| crystal | system | functional | remark | result |
|---|---|---|---|---|
| pristine Co(0001) | Cl atom (bonded to Mo, and to 3 Co of the surface; one of 2 alike) of intact adsorbed MoCl5, θ = 1.19 nm⁻² | r2SCAN+rVV10 | at best metastable, as a reacted form is lower | bond length Cl-Mo 2.52 Å; shortest bond length Cl-Co (to the surface) 2.40 Å; longest bond length Cl-Co (to the surface) 2.57 Å; height above the adsorbate-free surface's top heavy atom 2.1 Å |
| pristine CoSi2(111) terminated by a complete Si–Co–Si triple layer | surface Co atom (bonded to 7 Si, and to Zn of the adsorbate; 0.6 Å below the adsorbate-free surface's top heavy atom) beside reacted ZnMe2 (split into CH3Zn (on Co) and CH3 (on Si)), θ = 0.91 nm⁻² | r2SCAN ΔSCF on r2SCAN+rVV10 geometries | its lab check passed, but had no case like this; other products may be lower | core-level Co 2p3/2 binding-energy shift (relative to the substrate's own line) -0.14 eV; initial-state part of the Co 2p3/2 shift (relative to the substrate's own line) 0.01 eV; final-state (screening) part of the Co 2p3/2 shift (relative to the substrate's own line) -0.15 eV |
| the reaction CHNH* → HCN* + H* on Si/Ti-terminated C54-TiSi2(131) (axes a < b < c) | - | optB88-vdW//rev-vdW-DF2 | not checked against measurements; the surface itself rearranges | reaction energy (each species adsorbed separately) 0.25 eV |
| P substituting for Ru at the metastable form of the coincidence interface of RuAl(110) with O-terminated α-quartz SiO2(0001) | interfacial solute density of one atom per 1.26 nm², 10:6 surface cells in coincidence at 0°, SiO2 side strained by 1.1% and -1% | DFT (PBEsol) | not checked against measurements; an idealized interface, with no sites tried inside the SiO2; the partner has distorted; the clean interface may be only metastable; the interface was relaxed in a higher electronic state | segregation energy from a substitutional site in bulk RuAl (negative if bound) (most stable site) -3.76 eV |
| Zn_Si in TaSi2(10-12) (Si termination, depth 4.2 Å) | - | rev-vdW-DF2 | this method missed its lab check on pure metals | substitution energy (Zn taken from solid Zn, Si returned to solid Si) 1.01 eV |
| NH3_ad + Cl_ad → NH2_ad + HCl_ad on TaN(10-11) (ε phase, N-terminated) | - | RPBE//rev-vdW-DF2 | freeing the products takes more than this barrier; only an estimate, as no saddle converged; a reactant or product has no intact minimum | activation barrier from the separately adsorbed reactants 1.95 eV |
| isolated neutral Na–Se diatomic system | lowest state identified, negative values mean the selenium end is negative | scalar-relativistic r2SCAN | - | dipole moment (1.8 Å apart) -6.21 D; dipole moment (2 Å apart) -6.80 D; dipole moment (2.2 Å apart) -7.18 D |
| zirconium substituted on the hafnium site at the 180° domain wall on (010) in ferroelectric Pca2_1 HfO2 | with the tetragonal pattern reversed and the polar layers in register, which is locally Pbca, at -2% biaxial strain across the polar axis, charge 0, defect at (0, 0, 0) of the non-polar parent's cell, one defect per 52 Å² of wall, wall moving with oxygen crossing the cation plane | HSE06 on r2SCAN+rVV10 geometries | not checked against measurements | barrier for the wall to step through the defect (easier direction) 0.829 eV; barrier for the wall to step through the defect (harder direction) 0.835 eV; highest overall climb for the wall to pass the defect (easier direction) 0.837 eV; highest overall climb for the wall to pass the defect (harder direction) 0.838 eV; barrier for the same area of wall without the defect 0.831 eV |